crystal	system	method	remark	Al 2p3/2 chemical shift referenced to the substrate's own Al 2p3/2 line [eV]	Al 2p3/2 XPS shift due to initial-state effects, measured from the substrate's own peak [eV]	final-state term of ΔE_B(Al 2p3/2) relative to the substrate peak [eV]
amorphous Al2O3 with 7.2 OH per nm²	surface Al atom (bonded to 5 O, and to O of the adsorbate; 2.0 Å below the adsorbate-free surface's top heavy atom) beside intact adsorbed MeCHO, coverage 0.90 per nm²	r²SCAN ΔSCF on r²SCAN+rVV10 geometries	one small patch, and a learned potential made the glass; the surface is metastable, as it has a lower form; at best metastable, as a reacted form is lower	0.68	0.56	0.12